Simulation summary

crystal	case	theory	remark	rhodium-carbon distance in the activated complex (bond being broken) [Å]	absolute value of the transition-state imaginary frequency, frozen slab [cm⁻¹]	net adsorbate charge at the transition state from Bader analysis [e]	ZPE correction to Ea,fwd [eV]
reaction RhCp(CO)2* → Rh(CO)2* + (Cp)* on Rh(111) precovered with 3.8 NH per nm²	1.57 nm² cell	rev-vdW-DF2	DFT didn't follow the whole path	2.49	134	-0.57	-0.12